Computed values

When Mg_3 cluster on the hydroxylated (1̄11) surface of monoclinic HfO₂ with 2.3 nm⁻² terminal OH and 2.3 nm⁻² bridging OH (lowest form found, unreacted with the surface) is calculated with rev-vdW-DF2 (remark: the same calculation in r2SCAN+rVV10 missed its lab check), the binding energy per atom against isolated adatoms (positive if bound) is 0.21 eV, the energy per atom relative to the bulk metal is 0.59 eV and the binding energy per atom against free atoms (positive if bound) is 0.78 eV.